First-principles data

We ran DFT (PBEsol) on AlGa2BiN4 in #39 (remark: doubtful: it relaxed to a cell whose proportions differ from the given one's by over 8%) and found that its electron effective mass is 0.51 m_0.

We ran DFT (PBEsol) on Co2IrGeSi2 in #38 and found that its DOS near EF (about ±0.2 eV) is 0.618 states/eV per atom, its electron spin polarization in an energy window around EF is -22.53 % and its largest single-site spin moment (m_max) is 0.224 Bohr magnetons.

We ran hybrid DFT (HSE06) on Mg2ScSbN4 in Pmn21 and found that its V/N is 14 Å^3/atom.

When Sn3SeTe2 in #164 is calculated with vdW-DF-C09, the heat of formation is -0.4 eV/atom.

We ran hybrid DFT (HSE06) on Zn4SiGe3O12 in #8 ((010) plane strained biaxially by +3%) and found that its a is 14.46 Å, its lattice parameter b is 5.627 Å, its c is 10.50 Å, its D_calc is 3.951 g/cm³, its average distance from each atom to its closest neighbor is 1.752 Å and its smallest first-neighbour distance of zinc is 1.945 Å.

We ran DFT (PBEsol) on RhScLiSb in #216 (remark: without LO-TO splitting) and found that its maximum zone-center phonon frequency (no LO-TO splitting) is 379 cm⁻¹.

When ScLuH4F2 in #139 (keeping the LuAlH4F2 lattice) is calculated with DFT (r2SCAN), the calculated electronic band gap is 2.3 eV.

When BiTe in #225 ((001) plane strained biaxially by +1.5%) is calculated with GFN1-xTB (tight binding), the ΔE vs. the undeformed cell is 9.298 meV/atom and the average in-plane stress (tensile positive) is 3.069 GPa.

We ran DFT (PBEsol) on HgNi2Co in #123 and found that its V/N is 13 Å^3/atom.

When Mo3ReSe4Te4 in Pm is calculated with rev-vdW-DF2, the heat of formation is -0.3 eV/atom.

When Mg7Se5Te2 in #160 (uniaxially strained by +1% along [11-20]) is calculated with DFT (PBEsol), the direction-averaged hole mass mh (harmonic mean) is 0.511 m_0, the ΔE vs. the undeformed cell is 0.334 meV/atom and the axial stress under uniaxial loading (tensile positive) is 0.391 GPa.

We ran MACE-MPA-0 (machine-learned potential) on Ti3Ca4O10 in #139 (remark: without LO-TO splitting) and found that its maximum zone-center phonon frequency (no LO-TO splitting) is 786 cm⁻¹.

We ran DFT (r2SCAN) on ZnPt2Fe in #47 (up-up-down magnetic order) and found that its net magnetization is 0.3 Bohr magnetons per atom.

We ran rev-vdW-DF2 on W3S2Te4 in #156 (pressurized to 4.5 GPa) and found that its V/N is 22 Å^3/atom.

We ran DFT (PBEsol) on Fe4Ge in #87 (magnetic configuration: parallel) and found that its a is 6.186 Å, its c is 2.957 Å, its D_calc is 8.687 g/cm³ and its average distance from each atom to its closest neighbor is 2.437 Å.

We ran OFR2 on TiTa2Si2C5 in #156 (P3m1 atomic arrangement with 40% mixed pairs) (remark: doubtful: it includes the strain energy of another functional's geometry) and found that its total energy minus that of the P3m1 configuration in which 20% of pairs are unlike is 38.08 meV/atom.

When SiSe in #36 is calculated with hybrid DFT (HSE06), the calculated minimum direct energy gap is 1.199 eV.

When CuLi5Y4La2 in #139 is calculated with vdW-DF2 (remark: doubtful: it includes the strain energy of another functional's geometry), the heat of formation is 0.0 eV/atom.

We ran MACE-MPA-0 (machine-learned potential) on ZnRhSr2N in #123 and found that its bulk modulus is 47 GPa.

We ran DFT (r2SCAN) on Al8Ga4AuPtLa2 in #139 and found that its V/N is 19 Å^3/atom.

We ran DFT (LDA) on Zr2TiHfO2 in #8 and found that its DOS near EF (about ±0.4 eV) is 0.405 states/eV per atom.

When C12H8AgN5O3 in #5 is calculated with r2SCAN+D3(BJ) (remark: without LO-TO splitting), the maximum zone-center phonon frequency (no LO-TO splitting) is 3224 cm⁻¹.

We ran GAM on CoCa8 in #225 (uniaxially strained by -0.75% along [110]) (remark: doubtful) and found that its DOS near EF (about ±0.2 eV) is 0.924 states/eV per atom.

We ran DFT (r2SCAN) on Y4V3GaO12 in P-1 and found that its D_calc is 5.734 g/cm³, its average distance from each atom to its closest neighbor is 2.035 Å, its a is 5.265 Å, its lattice parameter b is 5.603 Å, its c is 7.562 Å and its ⟨dNN⟩ (V site, 6-fold coordination) is 2.011 Å.